First-principles data

formula  symmetry  case  functional  result
La3Cu2Al3  P21/m  -  r2SCAN  cell parameter a 4.666 Å; b-axis length 15.19 Å; unit-cell edge length c 5.690 Å
B20 RuGe  P213  Sn substituting for Ru, 1 in 16  r2SCAN  cell parameter a 4.890 Å; mean dopant–neighbour distance over the 13 closest atoms 2.855 Å; per-atom volume change ΔV/V0 2.235 %
Ag2W2O7 (silver pyrotungstate)  P-1, No. 2  vanadium substituting for W (5-fold site), sublattice concentration 1/8  r2SCAN  cell parameter a 6.008 Å; b-axis length 7.054 Å; unit-cell edge length c 7.492 Å; mean dopant–neighbour distance over the 5 closest atoms 1.846 Å; per-atom volume change ΔV/V0 -1.839 %
LaAu2Ge2  I4/mmm, No. 139  Ag substituting for Au (Ag(Au)), sublattice concentration 1/10  r2SCAN  cell parameter a 4.454 Å; unit-cell edge length c 10.54 Å; mean dopant–neighbour distance over the 4 closest atoms 2.663 Å; per-atom volume change ΔV/V0 -0.055 %